Relaxed structures from a DFT study of the reaction AlH3(N(CH3)3)* → AlH3* + N(CH3)3* on Al-terminated γ-TiAl(110) precovered with 3.7 CH3CH(CH3)O per nm²

They can include metastable forms and reference structures, such as a clean host or a free molecule. Learned potentials proposed many of the starting structures, and made any amorphous part.

A slab (Al48C15H35O5Ti36), relaxed in rev-vdW-DF2 with the first 48 atoms held:
139
Lattice="12.1905 0 0 -4.0635 11.2331 0 0 0 30" pbc="T T F"
Al 0 1.404 6
Al 4.064 1.404 6
Al 8.127 1.404 6
Al 0 4.212 6
Al 4.064 4.212 6
Al 8.127 4.212 6
Al 0 7.021 6
Al 4.064 7.021 6
Al 8.127 7.021 6
Al 0 9.829 6
Al 4.064 9.829 6
Al 8.127 9.829 6
Ti 2.032 0 7.404
Ti 6.095 0 7.404
Ti 10.159 0 7.404
Ti 2.032 2.808 7.404
Ti 6.095 2.808 7.404
Ti 10.159 2.808 7.404
Ti -2.032 5.617 7.404
Ti 2.032 5.617 7.404
Ti 6.095 5.617 7.404
Ti -2.032 8.425 7.404
Ti 2.032 8.425 7.404
Ti 6.095 8.425 7.404
Al 0 1.404 8.808
Al 4.064 1.404 8.808
Al 8.127 1.404 8.808
Al 0 4.212 8.808
Al 4.064 4.212 8.808
Al 8.127 4.212 8.808
Al 0 7.021 8.808
Al 4.064 7.021 8.808
Al 8.127 7.021 8.808
Al 0 9.829 8.808
Al 4.064 9.829 8.808
Al 8.127 9.829 8.808
Ti 2.032 0 10.212
Ti 6.095 0 10.212
Ti 10.159 0 10.212
Ti 2.032 2.808 10.212
Ti 6.095 2.808 10.212
Ti 10.159 2.808 10.212
Ti -2.032 5.617 10.212
Ti 2.032 5.617 10.212
Ti 6.095 5.617 10.212
Ti -2.032 8.425 10.212
Ti 2.032 8.425 10.212
Ti 6.095 8.425 10.212
Al 8.163 1.387 11.592
Al -0.003 4.218 11.63
Al 8.144 4.241 11.592
Al -0.004 7.03 11.616
Al 4.044 6.972 11.613
Al 8.129 7.038 11.589
Al 4.069 9.808 11.578
Al 8.122 9.857 11.606
Al -0.018 1.408 11.662
Al 4.057 1.403 11.702
Al 4.055 4.172 11.662
Al -0.011 9.878 11.657
Ti 6.254 2.798 12.924
Ti 2.029 8.406 12.905
Ti 6.069 8.393 12.868
Ti -2.071 8.527 12.949
Ti 10.134 2.854 13.016
Ti 6.106 5.6 13.02
Ti 10.125 5.681 12.992
Ti 2.178 11.203 13.025
Ti 6.084 11.185 13.036
Ti 2.031 5.54 13.092
Ti 1.935 2.748 13.187
Ti 1.928 0.084 13.254
Al 8.138 4.24 14.328
Al -0.154 4.292 14.324
Al 4.384 1.357 14.4
Al 8.158 1.409 14.351
Al 4.129 4.184 14.402
Al 0.006 7.024 14.38
Al 4.088 6.967 14.415
Al 8.148 7.009 14.384
Al 4.122 9.8 14.403
Al 0.053 9.875 14.436
Al -0.413 1.425 14.487
Al 7.942 9.751 14.463
O 1.384 1.496 14.977
O 4.466 2.791 15.695
O -0.077 8.395 15.706
O 3.999 8.408 15.711
O 7.961 8.29 15.788
H 2.835 1.297 16.416
C 1.759 1.523 16.399
H 6.421 2.918 16.368
H 1.993 3.687 16.432
H 2.074 8.542 16.467
H 6.114 7.767 16.572
H -1.937 8.492 16.616
H -2.874 10.69 16.701
C 5.407 2.867 16.812
H -1.162 6.171 16.899
C -0.887 8.332 16.921
C 3.101 8.48 16.866
H 5.437 0.712 17.047
C 1.518 2.889 17.019
H 5.264 5.021 16.961
H 7.757 5.911 17.017
C 7.125 7.996 16.952
H 3.325 10.633 17.027
H 0.439 3.107 17.093
H 2.98 6.326 17.095
C 1.023 0.442 17.161
H -0.061 0.642 17.19
H 6.654 10.08 17.334
H -0.459 10.412 17.36
C -0.738 6.953 17.549
C 5.142 4.134 17.602
C 5.3 1.615 17.663
H 0.325 6.724 17.725
C 7.692 6.787 17.681
C 3.245 7.214 17.692
C 3.419 9.736 17.66
C 7.064 9.206 17.863
C -0.446 9.436 17.867
H 1.934 2.896 18.039
H 4.122 4.134 18.017
H 8.698 7.006 18.068
H 4.277 7.097 18.058
H 4.439 9.7 18.063
H 1.387 0.413 18.2
H 4.323 1.556 18.17
H 0.573 9.253 18.237
H 8.066 9.454 18.244
H 6.087 1.619 18.434
H 5.859 4.213 18.434
H 7.042 6.523 18.53
H -1.262 6.916 18.516
H 2.718 9.843 18.503
H 2.574 7.252 18.565
H 6.419 8.99 18.728
H -1.125 9.489 18.733
